DFT results

We ran HSE06 ΔSCF on r²SCAN geometries on a pair made of a lithium interstitial and zinc-site silver (Li_i–Ag_Zn) in wurtzite zinc monoxide (No. 186) (charge 0, atom: Ag with 4 O at 2.16 to 2.50 Å, 1 Li at 2.51 Å and 1 Zn at 2.79 Å, part of the defect) (remark: such values missed their lab check, which had only other elements) and found that its Ag 3d BE shift referenced to the silver-on-zinc defect with charge -1 is 1.13 eV.